CsHfN4Re (space group R-3m) / r²SCAN+rVV10 / calculated electronic band gap: 2.20 eV
Ti2V3B2N3 (space group Cmmm) / r2SCAN / formation enthalpy: -1.38 eV per atom
O3RbSb (space group R-3) / r²SCAN+rVV10 / shear modulus: 37 GPa / modulus of elasticity: 95 GPa
Hg3SeTe2 (space group Imm2) / r²SCAN+rVV10 / atomic volume: 32.7 Å3/atom
Ca3TeSe2 (space group P-3m1) / r²SCAN+rVV10 / shear modulus: 33 GPa / modulus of elasticity: 82 GPa
LiNb8O16 (space group P-1) / r²SCANh / atomic volume: 11.4 Å3/atom
AlCdLa3S7 (space group P63) / r2SCAN / mass density: 4.59 g cm⁻³ / cohesive energy: 5.08 eV per atom
CaH3Ni (space group Pm-3m) / r2SCAN / total magnetic moment per atom: 0.00 Bohr magnetons per atom
CGeNb2 MAX phase / r2SCAN / atomic volume: 14.3 Å3/atom
B2GeTa4W (space group I4/mcm) / r2SCAN / total magnetic moment per atom: 0.00 Bohr magnetons per atom
Al2Ga2Re3Si4Tc (space group P4mm) / r2SCAN / high-frequency dielectric constant ε_∞ (r2SCAN): 17.77
La2O6U (space group Fddd) / HSE06 / formation enthalpy: -3.53 eV per atom
MgPdTe (space group F-43m), (100) face, slab: large / RPBE / H adsorption energy (RPBE): 0.46 eV
CsLaTe3Zn (space group Cmcm) / r2SCAN / mass density: 5.01 g cm⁻³ / signed distance to the hull of all other phases (positive above): -5 meV/atom / cohesive energy: 3.52 eV per atom; vs measured: density 5.248 g/cm³ (orthorhombic, 153 K, calculated from X-ray cell)
B2MnO6Zr (space group R-3) / r²SCAN+U / largest atom-resolved magnetic moment: 4.33 Bohr magnetons / μ_0M: 0.00 T / energy of the lowest non-ferromagnetic order relative to the ferromagnetic state: -1 meV per magnetic atom
CaCo2Si2 (space group P4/nmm) / r2SCAN / signed spin polarisation of the current (majority +, minority −): 0.00 % / ω_p,min over all directions: 2.33 eV / free-carrier plasma frequency along the direction where it is highest: 4.33 eV / ρλ product: 14.0 10⁻¹⁶ Ω m² / product of bulk resistivity and mean free path along the most favourable axis: 10.8 10⁻¹⁶ Ω m² / resistivity × electron MFP, worst axis: 35.5 10⁻¹⁶ Ω m²